Computed values

Cl5 Mn1 Na3 (I4/mcm) | HSE | largest spin moment on one atom: 4.469 μB
murdochite-type Mg$_{6}$MnO$_{8}$, +1% axial strain along [001] at fixed cross-section | GGA-PBEsol | largest spin moment on one atom: 2.754 μB | magnetocrystalline anisotropy (positive for an easy axis): 0.000 meV/atom | magnetocrystalline anisotropy per volume (positive for an easy axis): 0.001 MJ/m³ | energy relative to the unstrained cell: 0.659 meV/atom | uniaxial stress, positive in tension: 2.595 GPa
Cr1 O6 Sn2 (P4$_{2}$/mnm), under uniaxial strain of -0.8% in the [110] direction | HSE | largest spin moment on one atom: 2.061 μB
C1 Gd2 N2 O2 (P-3m1), with the lattice vectors of Ho$_{2}$CN$_{2}$O$_{2}$ | GGA-PBEsol | largest spin moment on one atom: 6.775 μB
BaMnOsO6 (P312), -3% biaxial strain in the (0001) plane | GGA-PBEsol | largest spin moment on one atom: 2.399 μB
Al1 Cu2 Fe1 O4 (P-3m1), (10-10) plane strained biaxially by +3%, remaining dimensions unchanged | r²SCAN | largest spin moment on one atom: 4.080 μB
Mn1 O8 Sn2 Ta1 (Imm2) | HSE | largest spin moment on one atom: 3.577 μB
La1 Ni2 S4 (I4$_{1}$/a), ferromagnetic (110) sheets with alternating magnetization | HSE | largest spin moment on one atom: 1.131 μB
Na3 Ni1 O2 (P4$_{2}$/mnm) | HSE | largest spin moment on one atom: 0.935 μB
Cd1 Cs1 F6 Ni1 Rb1 (F-43m), FM | HISS | largest spin moment on one atom: 1.822 μB
Ag1 O8 P2 Rh1 (C2/m) | HSE | largest spin moment on one atom: 0.636 μB
CaCoS2O8 (C2/m), spins 120° spiral | LDA | largest spin moment on one atom: 2.497 μB | energy relative to the parallel start: 15.77 meV per Co atom
Fe1 Ga2 S4 (P-3m1), ferromagnetic (0001) sheets with alternating magnetization | LDA | largest spin moment on one atom: 3.038 μB
C6 Cu3 Fe1 N6 (P-31m), with the lattice vectors of FeAg$_{3}$C$_{6}$N$_{6}$ | HSE | largest spin moment on one atom: 1.025 μB
CoB2O4 (C2/c), spins 90° spiral | LDA | largest spin moment on one atom: 2.481 μB | energy relative to the parallel start: 124.6 meV per Co atom
Cl2 Cr1 F4 La1 (I4/mmm), ferromagnetic (110) sheets with alternating magnetization | PBE0 | largest spin moment on one atom: 2.577 μB
Ga1 La2 Ni1 O6 (C2/m), ferromagnetic (010) sheets with alternating magnetization | HSE | largest spin moment on one atom: 0.917 μB
Br5 I1 Mg2 Mn1 (Cm), ferromagnetic (001) sheets with alternating magnetization | PBEsol0 | largest spin moment on one atom: 4.550 μB
K4Co7O16 (P21) | CAM-B3LYP | largest spin moment on one atom: 2.930 μB
Fe5CoPt4 (Cmmm), on the lattice of Fe5CoNi4 | GGA-PBEsol | largest spin moment on one atom: 2.338 μB
Fe2 Ni1 O6 Ti1 (R3) | HSE | largest spin moment on one atom: 4.116 μB
SnMnS3 (P21/m) | HSE | largest spin moment on one atom: 3.554 μB
Ge1 Mn1 Ni1 (P6$_{3}$/mmc), 90° spin spiral | GGA-PBEsol | largest spin moment on one atom: 2.674 μB | density of states within about 0.4 eV of the Fermi level: 0.733 states/eV per atom
Hf1 Mn2 Mo1 O8 (Cmmm) | PBEsol+SOC | largest spin moment on one atom: 2.552 μB | largest orbital moment on one atom, in size: 0.026 μB
F3 V1 (C2/m) | r²SCAN+D3(BJ)+SOC | largest spin moment on one atom: 1.885 μB | largest orbital moment on one atom, in size: 0.043 μB
K4 Ni1 O4 (C2/m), ferromagnetic (010) sheets with alternating magnetization | r²SCAN | largest spin moment on one atom: 0.967 μB | energy relative to the ferromagnetic start: 1.72 meV per Ni atom
V2AgO6 (P-1) | LDA | largest spin moment on one atom: 0.330 μB
O4 Ta1 V1 (P2/c) | HISS | largest spin moment on one atom: 1.680 μB
Rb3RhO4 (I4/mmm) | HSE | largest spin moment on one atom: 0.918 μB
Cu2 Gd1 O8 Y3 (Amm2), under uniaxial strain of +2% in the [010] direction | HSE (remark: doubtful) | largest spin moment on one atom: 6.841 μB
C$_{12}$H$_{10}$CuN$_{12}$ (P-1), biaxial ε$_{∥}$ = +0.75%, (001) plane | r²SCAN+D4 | largest spin moment on one atom: 0.679 μB
Er1 O8 Rb3 V2 (P-3m1), biaxial ε$_{∥}$ = +2.4%, (11-20) plane | GGA-PBEsol (remark: not the ground state) | largest spin moment on one atom: 2.877 μB | energy relative to the unstrained cell: 4.916 meV/atom | mean in-plane stress, positive in tension: 2.031 GPa